Simulation summary

[PBEsol+DMFT] AgCoP (F4̄3m, No. 216), lattice fixed to that of RhCoP: largest persistent d-electron local moment in the paramagnet = 0.285 μB, largest instantaneous d-shell magnetic moment = 1.398 μB, quasiparticle mass enhancement 1/Z = 1.405
[PBEsol+DMFT] Ti₃Au (P4/mmm, No. 123), -1% equibiaxial strain in (001): largest persistent d-electron local moment in the paramagnet = 0.223 μB, largest instantaneous d-shell magnetic moment = 1.686 μB, quasiparticle mass enhancement 1/Z = 1.220